Calculated properties

Crystal	Space group	Theory	Net moment [μB/atom]
Ca2HfP2Se	P-3m1	rev-vdW-DF2	0.00
ordered Mg0.5Zn0.5Te0.5Se0.5	R3m	HSEsol	0.00
TaO(PO4)	P4/n	r²SCAN	0.00
lithium rhodium oxide LiRh3O6	Pnnm	r²SCAN	0.20
β-LiPb	Pm-3m	r²SCAN	0.00
titanium carbide Ti9C8	R-3	r²SCAN	0.00
Pd2GeIrTe2	Pnma	r²SCAN	0.00
bismuth technetium oxide BiTcO5	P-1	rev-vdW-DF2	0.00